The (201) surface plane of B2MnW2 in P4/mbm was studied in DFT (r2SCAN), where its surface formation energy equals 3.14 J/m^2.